Formula, Space group, System, Theory, Result, expt.
Hf3GeO8, "P1, triclinic", -, r2SCAN meta-GGA, density 9.17 g/cm³; energy above competing phases 53 meV/atom; cohesive energy 7.07 eV/atom, -
PdY, "Cmcm, orthorhombic", -, r2SCAN meta-GGA, density 7.27 g/cm³; energy above competing phases -62 meV/atom; cohesive energy 5.03 eV/atom; states at Fermi level 0.65 per eV per atom, -
VTaO5, "Pnma, orthorhombic", -, r2SCAN meta-GGA, density 5.64 g/cm³; energy above competing phases 29 meV/atom; cohesive energy 6.64 eV/atom, -
Cr2BaK2O8, "R-3m, rhombohedral", -, r2SCAN meta-GGA, density 3.68 g/cm³; energy above competing phases -18 meV/atom; cohesive energy 4.94 eV/atom, density 3.63 g/cm³
Ti4NiH5, Imm2, -, r2SCAN meta-GGA, density 4.75 g/cm³; energy above competing phases 34 meV/atom; cohesive energy 3.96 eV/atom; states at Fermi level 0.50 per eV per atom, -
AuCaAs, "P-62m, hexagonal", -, r2SCAN meta-GGA, density 8.20 g/cm³; energy above competing phases 67 meV/atom; cohesive energy 3.72 eV/atom; states at Fermi level 0.03 per eV per atom, -
CuLaO3, "Pnma, orthorhombic", -, r2SCAN meta-GGA, density 6.59 g/cm³; energy above competing phases 52 meV/atom; cohesive energy 5.48 eV/atom, -
CuPd2Rb3Te2, "C2/m, monoclinic", -, r2SCAN meta-GGA, density 5.43 g/cm³; energy above competing phases 145 meV/atom; cohesive energy 3.00 eV/atom, -
CuPbSeF, "P4/nmm, tetragonal", -, r2SCAN+rVV10, density 8.47 g/cm³; energy above competing phases 16 meV/atom; cohesive energy 3.89 eV/atom, -
Ce2SbON, "Cmme, orthorhombic", -, r2SCAN meta-GGA, density 7.13 g/cm³; energy above competing phases -20 meV/atom; cohesive energy 5.86 eV/atom, -
CdBaO2, "Pnma, orthorhombic", -, r2SCAN meta-GGA, density 6.91 g/cm³; energy above competing phases -22 meV/atom; cohesive energy 4.25 eV/atom, -
AlBe2CuB2, "P-4m2, tetragonal", -, r2SCAN meta-GGA, density 3.69 g/cm³; energy above competing phases 236 meV/atom; cohesive energy 4.49 eV/atom; states at Fermi level 0.25 per eV per atom, -
In2Na5S2, "Cmcm, orthorhombic", -, r2SCAN+rVV10, density 3.18 g/cm³; energy above competing phases 36 meV/atom; cohesive energy 2.79 eV/atom; states at Fermi level 0.09 per eV per atom, -
Sc2Y3Ge3, "Cm, monoclinic", -, r2SCAN meta-GGA, density 5.15 g/cm³; energy above competing phases 22 meV/atom; cohesive energy 4.91 eV/atom; states at Fermi level 0.51 per eV per atom, -
NaNbN2, R-3m, -, r2SCAN+rVV10, density 5.06 g/cm³; cohesive energy 5.41 eV/atom, -
IrTeI, C2/m, -, vdW-DF3-opt2, density 9.05 g/cm³; energy above competing phases 51 meV/atom, -
MgI2O4F4, "C2/m, monoclinic", -, r2SCAN meta-GGA, density 4.14 g/cm³; energy above competing phases 60 meV/atom; cohesive energy 3.22 eV/atom, -
AlNBr4, "C2/m, monoclinic", -, rev-vdW-DF2, density 3.53 g/cm³, -
Cu2HoLiCl6, "Pmn2_1, orthorhombic", nonmagnetic calculation, r2SCAN meta-GGA, density 3.61 g/cm³, -
NaPH2S4, "Fdd2, orthorhombic", -, r2SCAN+rVV10, density 1.97 g/cm³; energy above competing phases 25 meV/atom; cohesive energy 3.18 eV/atom, -
double perovskite YBa2SbO6, -, -, r2SCAN meta-GGA, density 6.44 g/cm³; energy above competing phases -110 meV/atom; cohesive energy 5.73 eV/atom, -
defect chalcopyrite ZnGa2Se4, I-4, -, r2SCAN+rVV10, density 5.21 g/cm³; energy above competing phases -28 meV/atom; cohesive energy 3.41 eV/atom, "density 5.21 g/cm³ (defect chalcopyrite, structure assignment uncertain)"
Ta2SnPbS4, "Pmm2, orthorhombic", nonmagnetic calculation, r2SCAN meta-GGA, density 7.88 g/cm³; cohesive energy 5.20 eV/atom; states at Fermi level 0.263 per eV per atom, -
Na3SbO3, "I-43m, cubic", -, r2SCAN meta-GGA, density 3.74 g/cm³; energy above competing phases -51 meV/atom; cohesive energy 3.74 eV/atom, -